DFT results

* SrPtCuGa2 (space group Cmme, no. 67), point defect Sn_Ga (5-fold site), 1 in every 12 substituted: r2SCAN+rVV10 (remark: doubtful: it includes the strain energy of another functional's geometry) substitution energy -0.11 eV
* La2PtCuGe4 (space group C2, no. 5), point defect Zr_La (next to 4 Cu, 10 Ge and 1 Pt), 1 in every 8 substituted: DFT (PBEsol) substitution energy 2.10 eV